Computed values

Calculations on ordered Cd0.8Hg0.2Se in I-4m2 (+1% biaxial strain in the (100) plane) with Stillinger-Weber (force field) yield a strain energy Es of 1.776 meV per atom and a mean in-plane normal stress in the tension-positive convention of 1.017 GPa.

With MACE-MPA-0 (machine-learned potential), we obtain for LiGdOS in P4/nmm (+1% biaxial strain in the (001) plane, other dimensions held) a strain energy Es of 2.031 meV per atom and a mean in-plane normal stress in the tension-positive convention of 1.930 GPa.